Calculated properties

titanium nitride (Fm-3m, No. 225), unsupported Ø 0.57 nm nanowire with [110] axial orientation, made, Ti4N4 per period, 8 atoms in total by DFT (r2SCAN) -> share of the bulk's bonds lost in the ideal cut (bonds of up to 2.54 Å) 33 %, share of undercoordinated atoms in the ideal cut 100 %
platinum (Fm-3m, No. 225), unsupported Ø 0.93 nm nanowire with [111] axial orientation, made, 31 atoms per unit cell by DFT (PBEsol) -> share of the bulk's bonds lost in the ideal cut (bonds of up to 3.32 Å) 29 %, share of undercoordinated atoms in the ideal cut 77 %